DFT results

At the r2SCAN level, ferroelectric LiTaO3 [R3c] (remark: doubtful) shows a direction-averaged hole mass mh (harmonic mean) of 1.959 m₀. At the PBEsol level, Hf2PbSi3N8 [Pm] (remark: doubtful) shows a direction-averaged hole mass mh (harmonic mean) of 1.257 m₀. At the PBE level, In2Al8P5As5 [Cm] shows a direction-averaged hole mass mh (harmonic mean) of 0.424 m₀. According to revTPSS, Si5GeN8 [I-4] (remark: doubtful) has a direction-averaged hole mass mh (harmonic mean) of 1.360 m₀. According to PBE+D3(BJ), a sheet of massicot (PbO) (layer count 2) (remark: doubtful) has a direction-averaged hole mass mh (harmonic mean) of 1.754 m₀. At the PBE+U level, BaCeO2F2 [R3m] (remark: doubtful) shows a direction-averaged hole mass mh (harmonic mean) of 6.830 m₀. At the PBEsol level, TaNb5O15 [P1] shows a direction-averaged hole mass mh (harmonic mean) of 2.025 m₀ and an energy relative to the composition-weighted average of Ta2O5 and Nb2O5 in their Cm forms of -1.862 meV/atom. At the r2SCAN+D3(BJ) level, a sheet of BiTeI [P63mc] (2 layers) shows a direction-averaged hole mass mh (harmonic mean) of 0.907 m₀. At the r2SCAN level, La3AlO6 [Cmc21] (remark: doubtful) shows a direction-averaged hole mass mh (harmonic mean) of 2.095 m₀. At the r2SCAN level, Ga2Al3As4Sb [R3m] shows a direction-averaged hole mass mh (harmonic mean) of 0.181 m₀. According to PBEsol, Y2Sc3AlN6 [Cm] (remark: doubtful: the gap is so narrow that the bands may be inverted) has a direction-averaged hole mass mh (harmonic mean) of 0.575 m₀. At the PBE+D3 level, a sheet of GeP [C2/m] (layer count 2) shows a direction-averaged hole mass mh (harmonic mean) of 0.375 m₀. At the PBEsol level, MgCdGe2P4 [I-4] shows a direction-averaged hole mass mh (harmonic mean) of 0.247 m₀, a Hill-averaged shear modulus GH of 33.44 GPa, an E_VRH of 86.73 GPa, a highest zone-center phonon frequency of the computed cell of 379.6 cm^-1, an energy relative to the composition-weighted average of MgGeP2 and CdGeP2 in their I-42d forms of -1.759 meV/atom and a ν_VRH of 0.297. At the PBEsol level, SrPbHfZrO6 [R3m] shows a direction-averaged hole mass mh (harmonic mean) of 1.530 m₀. At the r2SCAN level, CsPbBrCl2 [P4/mmm] shows a direction-averaged hole mass mh (harmonic mean) of 0.201 m₀. At the r2SCAN+D3(BJ) level, a sheet of In4Te2SeS [Cm] (layer count 2) shows a direction-averaged hole mass mh (harmonic mean) of 0.266 m₀.